Simulation summary

* SiO2 on Si(001), Si dangling bond (backed by three Si, a centre of the Pb family) near the interface, 0.9 Å into the Si from interface 1, total charge 0, reaction: Si-H + H′2 → Si-H′ + HH′: HSE06 hybrid DFT (remark: one path at one site in one model; this method missed its lab check) E_rel of the initial state (ref. charge-neutral passivated site alone and free H2) 0.17 eV, transition state (TS) energy with the non-interacting neutral passivated defect and H2 gas molecule as the reference 2.83 eV, energy of the final configuration relative to an isolated uncharged passivated centre and one H2 molecule in vacuum 0.30 eV
* SiO2 on biaxially strained Si0.75Ge0.25(110) (in-plane lattice constant of Si), Si dangling bond (backed by three Si, a centre of the Pb family) near the interface, 0.9 Å into the Si0.75Ge0.25 from interface 1, total charge 0, reaction: Si-H + H′2 → Si-H′ + HH′: RPBE (remark: one path at one site in one model; the same calculation in HSE06 missed its lab check) E_rel of the initial state (ref. charge-neutral passivated site alone and free H2) 0.30 eV, transition state (TS) energy with the non-interacting neutral passivated defect and H2 gas molecule as the reference 2.83 eV, energy of the final configuration relative to an isolated uncharged passivated centre and one H2 molecule in vacuum 0.34 eV
* an As dangling bond (backed by one As, one Ga and one In) near the interface of Al2O3 on As-terminated In0.5Ga0.5As(001), 1.4 Å into the In0.5Ga0.5As from interface 2, the lower As-terminated (001) face of In0.5Ga0.5As against Al2O3, total charge 0, reaction: As-H + H′2 → As-H′ + HH′: r2SCAN+rVV10 (remark: one path at one site in one model; an end point may not be fully relaxed; the path dips below its start; not checked against measurements) E_rel of the initial state (ref. charge-neutral passivated site alone and free H2) 0.04 eV
* O dangling bond (backed by one Si) near the interface of amorphous SiO2 on monolayer MoS2, 1.1 Å into the amorphous SiO2 from interface 2, total charge 0, reaction: O-H + H′2 → O-H′ + HH′: HISS (remark: one path at one site in one model; the same calculation in HSE06 missed its lab check) E_rel of the initial state (ref. charge-neutral passivated site alone and free H2) -0.05 eV, transition state (TS) energy with the non-interacting neutral passivated defect and H2 gas molecule as the reference 3.20 eV, energy of the final configuration relative to an isolated uncharged passivated centre and one H2 molecule in vacuum 0.00 eV
* near-interface C dangling bond with three Si neighbours at nitrided SiO2 on the (0001) and (000-1) faces of 4H-SiC, 0.9 Å into the 4H-SiC from interface 2, the C face, (000-1), of 4H-SiC against nitrided SiO2, total charge 0, reaction: C-H + H′2 → C-H′ + HH′: HSE06 hybrid DFT (remark: one path at one site in one model; this method missed its lab check) E_rel of the initial state (ref. charge-neutral passivated site alone and free H2) 1.05 eV, transition state (TS) energy with the non-interacting neutral passivated defect and H2 gas molecule as the reference 3.59 eV, energy of the final configuration relative to an isolated uncharged passivated centre and one H2 molecule in vacuum 1.05 eV